InGaZnO4 in the amorphous phase, O atom (bonded to 2 Ga and 1 Zn; 2.80 Å from the defect) at an O vacancy (charge 0; the missing O was bonded to 1 In and 3 Ga; nearest metals Ga at 1.8 Å, Ga at 2.3 Å, Ga at 2.3 Å, In at 2.4 Å and Ga at 3.6 Å) by r2SCAN meta-GGA (remark: such values missed their lab check; a learned potential made the glass; it may ionize in a larger cell) → quadrupole coupling C_Q of ¹⁷O 5.21 MHz, field-gradient asymmetry η 0.43